* orthorhombic LiCoSi2 (Cmcm, orthorhombic): PBE density 3.94 g/cm³, energy above competing phases 60 meV/atom, cohesive energy 4.30 eV/atom, states at Fermi level 0.41 per eV per atom
* rhombohedral HfZnPN (R-3m, rhombohedral): PBEsol density 8.24 g/cm³
* NaMgAs (P63mc): r2SCAN+rVV10 density 3.22 g/cm³, energy above competing phases 83 meV/atom, cohesive energy 2.70 eV/atom
* trigonal PdTe5 (P-3m1, trigonal): PBEsol density 7.56 g/cm³, states at Fermi level 0.45 per eV per atom
* orthorhombic CAs2O5 (P2_12_12_1, orthorhombic): r2SCAN+rVV10 density 3.15 g/cm³, cohesive energy 4.80 eV/atom
* tetragonal K2BeTiO4 (I-4, tetragonal): r²SCAN density 2.94 g/cm³, cohesive energy 5.38 eV/atom
* antiperovskite FeNi3N: r²SCAN density 7.87 g/cm³, energy above competing phases 174 meV/atom, cohesive energy 4.62 eV/atom, states at Fermi level 0.97 per eV per atom
* monoclinic KTiF5 (C2/c, monoclinic): r²SCAN density 2.43 g/cm³, cohesive energy 4.97 eV/atom
* tetragonal LaIr2Ge2 (P4/nmm, tetragonal): r²SCAN density 11.82 g/cm³, energy above competing phases -60 meV/atom, states at Fermi level 0.53 per eV per atom
* cubic Cs2Se (Fm-3m, cubic): r2SCAN+rVV10 density 3.94 g/cm³, energy above competing phases 17 meV/atom, cohesive energy 2.72 eV/atom [experiment: Cs2Se (phase not stated): density 4.39 g/cm³ (pycnometric), cohesive energy 2.85 eV per atom (heats of formation)]
* InAlS3 (Cmc21): r2SCAN+rVV10 density 3.55 g/cm³, energy above competing phases 3 meV/atom, cohesive energy 4.14 eV/atom
* monoclinic TlAgHfTe3 (P2_1/m, monoclinic): PBEsol density 8.45 g/cm³
* tetragonal Ca3Cd4 (I4/mmm, tetragonal): PBE density 4.92 g/cm³, energy above competing phases 18 meV/atom, cohesive energy 1.58 eV/atom, states at Fermi level 0.51 per eV per atom
* Li2SiAs2 (P-4m2): r²SCAN density 3.47 g/cm³, cohesive energy 3.06 eV/atom
* monoclinic SrSnSe2 (P2_1/m, monoclinic): r2SCAN+rVV10 density 5.18 g/cm³, energy above competing phases 41 meV/atom, cohesive energy 4.10 eV/atom
* Ir2GeSi (P21/m): PBEsol density 13.66 g/cm³, states at Fermi level 0.53 per eV per atom
* tetragonal Zn3SCl4 (I-4m2, tetragonal): r2SCAN+D4 density 3.33 g/cm³, energy above competing phases 6 meV/atom
* orthorhombic GeIBr (Pmmn, orthorhombic): r2SCAN+D4 density 4.69 g/cm³
* cubic YIr4Cd (F-43m, cubic): r²SCAN density 15.50 g/cm³, cohesive energy 6.03 eV/atom, states at Fermi level 1.00 per eV per atom
* cubic BaSeO3 (Pm-3m, cubic): r2SCAN+rVV10 density 6.47 g/cm³, energy above competing phases 406 meV/atom, cohesive energy 4.41 eV/atom, states at Fermi level 0.03 per eV per atom
* trigonal WS2 (P31m, trigonal): r2SCAN+rVV10 density 7.41 g/cm³, energy above competing phases 208 meV/atom, cohesive energy 5.56 eV/atom [experiment: WS2 (P63/mmc): density 7.4 g/cm³, cohesive energy 5.78 eV per atom]
* defect chalcopyrite HgGa2S4 (I-4): r2SCAN+rVV10 density 4.96 g/cm³, energy above competing phases -26 meV/atom, cohesive energy 3.41 eV/atom [experiment: density 4.95 g/cm³ (chalcopyrite type)]
* rhombohedral Ag3YCl6 (R-3, rhombohedral): r²SCAN density 4.13 g/cm³, energy above competing phases 10 meV/atom, cohesive energy 3.48 eV/atom
* tetragonal PdTl2 (I4/mcm, tetragonal): r²SCAN density 12.54 g/cm³, states at Fermi level 0.39 per eV per atom